1. CuCd2(PO4)2 in P-1: DFT-r2SCAN distance to the next valence band of its spin 0.48 eV
2. LaPd2Zn2 in I4/mmm: DFT-r2SCAN quadrupole coupling size (Pd) 110 MHz, highest NQR line (Pd) 33.1 MHz, field gradient Vzz (Zn) -0.44 ×10²¹ V/m², field gradient's asymmetry (Zn) 0.00, quadrupole coupling size (Zn) 1.29 MHz, highest NQR line (Zn) 0.388 MHz
3. Cu4S2Cl5 in P-1: DFT-r2SCAN bulk modulus 25 GPa
4. CaAlSn in P6_3/mmc: DFT-r2SCAN reflectance (450 nm) 56 %, reflectance (550 nm) 57 %, reflectance (633 nm) 56 %, reflectance (650 nm) 56 %
5. C8H10FeN4O6S2 in P-1: r2SCAN+rVV10 formation energy -0.55 eV/atom
6. Sr3Pt3In in C2/m: DFT-r2SCAN states at Fermi level with spin-orbit coupling 0.37 per eV per atom
7. Cr2P3 in C2/m: DFT-r2SCAN elastic constant (C11) 222 GPa, elastic constant (C12) 59.5 GPa, elastic constant (C13) 9.5 GPa, elastic constant (C22) 163 GPa, elastic constant (C23) 50.3 GPa, elastic constant (C33) 243 GPa
8. MnFe5 in Cmmm: DFT-r2SCAN mean Bader basin volume (Mn) 11.9 Å³, mean Bader basin volume (Fe) 12.4 Å³
9. CdMnCl6 in R-3m: r2SCAN+U+rVV10 mean Bader basin volume (Cd) 16.8 Å³, mean Bader basin volume (Mn) 8.4 Å³, mean Bader basin volume (Cl) 30.2 Å³
10. MgV4O10 in P-1: r2SCAN+U elastic constant (C11) 40.2 GPa, elastic constant (C12) 23.9 GPa, elastic constant (C13) 38.9 GPa, elastic constant (C22) 164 GPa, elastic constant (C23) 72.2 GPa, elastic constant (C33) 195 GPa
11. PaHCl6 in P-1: r2SCAN+rVV10 volume 26.3 Å³/atom
12. NiCu in Fd-3m: DFT-r2SCAN formation energy 0.11 eV/atom